Calculated properties

Crystal, Symmetry, Case, Method, a [Å], b-axis length [Å], Unit-cell parameter c [Å], Mean dopant-site bond length (CN = 4) [Å], Volume change per atom [%]
Hg₂ZnTe₃, P1, "arsenic substituting for tellurium (As_Te) (site 5 of 6), substitution level 1/12", r2SCAN, 4.475, 7.783, 11.94, 2.535, -2.358